Simulation summary

When Ta₄InBi₃O₁₆ [P1, #1] is calculated with r²SCAN+rVV10, without spin-orbit coupling, averaged at 300 K, over all directions, the average hole effective mass is 2.68 mₑ.
We ran DFT (r2SCAN) on H at an interstitial site in CrGdB₄ [Pbam, #55] and found that its E_bind (single H interstitial) is -0.91 eV, its ΔV_rel(H_i) is 1.6 Å^3 and its difference in total cell magnetic moment (with minus without one interstitial H atom) is 0.07 Bohr magnetons.
When CuZr₂Si₂ [C2/m, #12] is calculated with r²SCAN+rVV10, the average volume per atom is 16.2 Å³ per atom.
When a (0 0 1)-oriented surface of Fe₅Mn₂₄ [Fmm2, #42] is calculated with DFT (r2SCAN), the O adsorption energy (r2SCAN) is -1.81 eV, the N adsorption energy (r2SCAN) is -1.70 eV and the E_ads(N) − E_ads(O) (r2SCAN) is 0.113 eV.
We ran DFT (r2SCAN) on Rb4In2S5 [C2] and found that its volumetric mass density is 3.34 g/cc, its energy relative to the most stable decomposition products is 98 meV per atom and its cohesive energy per atom is 3.19 eV/atom.
When ZrHf₂Si₂ [Pmc2₁, #26] is calculated with DFT (r2SCAN), the bulk modulus K is 146 GPa.
When a neutral missing Mo atom in Mo₄N₃ [Imm2, #44] is calculated with r²SCAN with the RPA's correction, the RPA-corrected vacancy formation energy of the least electronegative element is 1.60 eV.
We ran r²SCAN+rVV10 on CdZrAs₂O₈ [I4̄m2, #119] and found that its energy separation to the next conduction band at the CBM is 1.13 eV, its smallest energy separation to the next band among states near the valence band maximum is 0.25 eV, its smallest principal effective mass of holes is 0.82 mₑ, its hole effective mass in the heaviest direction is 17.5 mₑ, its abs(E_v↑ − E_v↓) is 0.00 eV and its energy separation between the highest and second-highest valence bands at the VBM k-point is 0.71 eV.
When Zn₂CdMg₂Te₅ [C2, #5] is calculated with r²SCAN+rVV10, the formation enthalpy is -0.72 eV/atom.
When ordered InSb₀.₅P₀.₅ [P4̄m2, #115] is calculated with HSE06+D3, the net spin moment is 0.00 μ_B/atom.
We ran DFT (r2SCAN) on indium(I) tetrafluoroborate [Pnma, #62] and found that its net spin moment is 0.00 μ_B/atom.
When Ru₁₅GeB₂₄ [P3m1, #156] is calculated with DFT (r2SCAN), the formation enthalpy is -0.23 eV/atom.